DFT results

compound; space group; case; theory; remark; mean electron mass [electron masses]; lab value
Ga₆P₅N; P31m; -; r2SCAN meta-GGA; -; 0.15; -
In3AlO6; R3; -; PBE+D3(BJ); -; 0.21; -
WMoS2Te2; Cm; sheet, 3 layers; rev-vdW-DF2; -; 0.51; -
Ge₂SnSiO₈; P1̄; -; AM05; -; 0.24; -
In₂TeS; Pmn2₁; -; GGA-PBEsol; doubtful: the k-points may have missed a band edge, or a crossing of bands; 0.22; -
Zr4O4Te3S; R3; -; GGA-PBE; -; 1.27; -
Ga₈TeSe₃S₄; -; nanosheet; GGA-PBE; -; 0.19; -
W2SSe3; C2/m; -; r²SCAN+D3(BJ); doubtful; 0.51; -
Mo₄S₅TeSe₂; Pm; -; DFT-LDA; doubtful; 0.80; -
NaKHCl; I4̄m2; -; GGA-PBEsol; -; 0.79; -
In₄Ga₄As₃P₅; Amm2; -; PBE+D3; -; 0.05; -
BiSbSeTe₂; R3m; -; GLLB-SC; doubtful: the gap is so narrow that the bands may be inverted; 0.15; -
Na₃Y₃Se₅S; Cm; -; GGA-PBEsol; doubtful; 0.49; -
Sc2GeSiO7; Cm; -; GGA-PBE; -; 2.38; -
K2BiSbO6; R3; -; GGA-PBE; -; 0.52; -
stannite Cu₂ZnGeS₄; I4̄2m; -; GGA-PBE; -; 0.12; -
K4NaAgCl6; Cmmm; -; PBE+D3; -; 0.51; -
SbPO4; P21/m; -; PBE+D3(BJ); doubtful; 1.78; -
Al3InO6; Pc; -; GGA-PBEsol; -; 0.34; -
rock-salt RbCl; Fm-3m; -; LAK; -; 0.43; electron mass = 1.03 m_e (polaron mass, cyclotron resonance)
La₃Sc₂GaTe₉; P31m; -; PBE+D3(BJ); -; 0.60; -
BaSc₂B₂O₇; R32; -; r2SCAN meta-GGA; -; 0.64; -
ZrSeS; -; sheet; GFN1-xTB (tight binding); -; 1.42; -
Zr₃Se₂S₄; -; nanosheet; GFN1-xTB (tight binding); doubtful; 1.34; -